According to r²SCAN, FeIr5 (space group Cm) has a rigidity modulus of 147 GPa, a Young's modulus E of 384 GPa, a Poisson ratio of 0.31, a ρ of 20.2 g cm⁻³, a hydrostatic bulk modulus of 329 GPa and a Ranganathan–Ostoja-Starzewski anisotropy index of 0.33. At the r²SCAN level, SrLaGa4 (space group Immm) shows a nearest-neighbour spacing d(Ga–Ga) of 2.48 Å, a Sr–Ga nearest-neighbor distance of 3.33 Å and a La–Ga nearest-neighbor distance of 3.34 Å. According to r²SCAN, Hf4C2S (space group R-3m) has an E_form of -1.1 eV/atom. At the HSE level, K2Ag2CaCl6 (space group C2/m) shows a computed smallest direct band-gap energy E_g,dir of 4.50 eV and a computed energy gap including spin-orbit interaction of 4.40 eV. At the r²SCAN level, Y2Ni3P4 (space group P-4m2) shows a rigidity modulus of 90.3 GPa, a Young's modulus E of 224 GPa, a Poisson ratio of 0.24, a ρ of 5.83 g cm⁻³, a hydrostatic bulk modulus of 142 GPa and a Ranganathan–Ostoja-Starzewski anisotropy index of 0.14. According to r²SCAN, ZrNi4Cd (space group F-43m) has an interband imaginary permittivity ε″ at 0.5 eV of 122, an interband imaginary permittivity ε″ at 0.75 eV of 70, an interband imaginary permittivity ε″ at 1 eV of 44, an interband imaginary permittivity ε″ at 1.25 eV of 45, an interband imaginary permittivity ε″ at 1.5 eV of 36 and an interband imaginary permittivity ε″ at 2 eV of 17. At the r²SCAN level, AgRhPuO6 (space group C2/c) shows an Ag 4d partial density of states at the Fermi level per eV per Ag atom of 0.62, a Rh 4d partial density of states at the Fermi level per eV per Rh atom of 0.60, a Pu 6d partial density of states at the Fermi level per eV per Pu atom of 0.016, a Pu 5f partial density of states at the Fermi level per eV per Pu atom of 0.52 and an O 2p partial density of states at the Fermi level per eV per O atom of 0.19. According to r²SCAN, Zr2ZnSi2 (space group C2/m) has a Zr 4d partial density of states at the Fermi level per eV per Zr atom of 0.48, a Zn 3d partial density of states at the Fermi level per eV per Zn atom of 0.010 and a Si 3p partial density of states at the Fermi level per eV per Si atom of 0.065. At the r²SCAN level, BaTaF7 (space group P21/m) shows a Ta–F nearest-neighbor distance of 1.92 Å and a Ba–F nearest-neighbor distance of 2.67 Å. At the r2SCAN+rVV10 level, RbPmSe2 (space group R-3m) shows an average electron effective mass of 0.53 m0. According to r²SCAN, SrCaPd4 (space group F-43m) has a stiffness matrix element C11 of 132 GPa, a stiffness matrix element C12 of 79.5 GPa and a stiffness matrix element C44 of 44.2 GPa. At the r²SCAN level, Ac2ZrN2S2 (space group I4/mmm) shows an Ac-site V_zz of -1.20 ×10²¹ V/m², an Ac-site field-gradient asymmetry parameter of 0.00, a Zr-site V_zz of 24.9 ×10²¹ V/m², a Zr-site field-gradient asymmetry parameter of 0.00, a size of the Zr NMR quadrupolar coupling C_Q of 106 MHz and a highest-frequency Zr NQR line of 31.8 MHz. At the r2SCAN+U level, CsNiF3 (space group R-3m) shows an average electron effective mass of 24.00 m0. According to r2SCAN+rVV10 shifted to the HSE06 gap, LiInSn2Br6 (space group R3) has a n_⊥c (λ = 589 nm) of 2.46 and a n (E ∥ c, λ = 589 nm) of 2.52. At the r2SCAN+U level, Na2MgMn2O6 (space group C2/m) shows an absolute difference between majority- and minority-spin VBM energies of 0.37 eV and an absolute difference between majority- and minority-spin CBM energies of 0.88 eV. According to r²SCAN, Ca2Au6Si (space group Fm-3m) has a C_abs/V of a small sphere in water (400–700 nm) of 22 μm²/μm³ and a C_abs/V of a small sphere in water (700–1350 nm) of 3.6 μm²/μm³.